Formula	Symmetry	System	Method	Remark	Surface energy σ [J/m2]
AuPtCa₂ (010) surface	#38	5.8 Å slab	LDA	doubtful: it includes the strain energy of another functional's geometry	1.1
Mo₂Ti (112̄0) surface	#164	8.8 Å slab	HSE06	doubtful: it includes the strain energy of another functional's geometry	2.8
TiLi₂N₂ (112̄0) surface	#164	6.1 Å slab	LDA	doubtful: it includes the strain energy of another functional's geometry	1.7
Ti6CO2	Pnnm	(001) surface, 8.9 Å film	r2SCAN	-	2.1
Al₅Pd₂Ba (100) surface	#71	10.4 Å slab	PBEsol	-	1.2
PdLiH (110) surface	#123	21.4 Å slab	r2SCAN+SOC	doubtful: it includes the strain energy of another functional's geometry	1.0
PtVNb₆ (100) surface	#139	6.8 Å slab	r2SCAN	-	2.3
V4CrIr5	P4/mmm	(110) surface, 7.6 Å film	r2SCAN	-	3.3
InZnGeAs₃ (010) surface	#8	6.1 Å slab	MACE-MPA-0 (machine-learned potential)	-	0.5
AlLa₂Mg (110) surface	#123	10.7 Å slab	HSE06	doubtful: it includes the strain energy of another functional's geometry	0.9
RhCa₈ (111) surface	#225	12.7 Å slab	r2SCAN+SOC	-	0.4
rock-salt GaN (110) surface	-	10.5 Å slab	PBEsol	-	2.0
ordered Ga₀.₂Al₀.₈P₀.₄As₀.₆ (100) surface	#44	7.9 Å slab	r2SCAN	-	0.9
Pd₄PtMg (010) surface	#65	5.8 Å slab	HISS	doubtful: it includes the strain energy of another functional's geometry	1.5
ZnMnF₄ (010) surface	#14	4.8 Å slab	r2SCAN	not the ground state	0.6
Mn2Ga5	P4/mbm	(100) surface, 8.7 Å film	LDA	doubtful: it includes the strain energy of another functional's geometry	1.6
AgPd₂La₃ (112̄0) surface	#167	3.8 Å slab	vdW-DF2	doubtful: it includes the strain energy of another functional's geometry	0.8
NiRh₈ (110) surface	#139	11.3 Å slab	HSE06	doubtful: it includes the strain energy of another functional's geometry	2.5
Hg3STe2	Imm2	(010) surface, 6.7 Å film	Stillinger-Weber (force field)	-	0.4
Ba2SrIn	I-4	(110) surface, 10.0 Å film	PBEsol	-	0.4
Al₅Zn₂Ba (100) surface	#71	4.2 Å slab	PBEsol	-	0.8
GaCuSrN (100) surface	#129	3.7 Å slab	r2SCAN	-	0.9
Cu₆Co (0001) surface	#166	14.4 Å slab	r2SCAN	-	1.6
AlInNSb (112̄0) surface	#156	5.8 Å slab	PBEsol	-	0.4
CaRa₂SeO₆ (110) surface	#225	11.7 Å slab	PET-MAD-S 1.6 (machine-learned potential)	-	1.4
Bi₂RhMg₆ (101̄0) surface	#189	7.0 Å slab	optB88-vdW	doubtful: it includes the strain energy of another functional's geometry	0.6
MgCd2S3	Cmc21	(100) surface, 18.4 Å film	WC	doubtful: it includes the strain energy of another functional's geometry	0.5
Sc₄CP₂ (010) surface	#55	5.2 Å slab	r2SCAN+D3(BJ)	-	2.0
CdCu₂SiS₄ (100) surface	#121	5.4 Å slab	r2SCAN+SOC	-	0.8
ZnAg₆Au₅ (001) surface	#71	18.1 Å slab	PET-OMat-S (machine-learned potential)	-	0.8
CoNi5	P2/m	(001) surface, 6.0 Å film	vdW-DF-cx	doubtful: it includes the strain energy of another functional's geometry	2.6
Zn₂Zr₃La₂ (112̄0) surface	#160	7.6 Å slab	PBEsol	-	1.2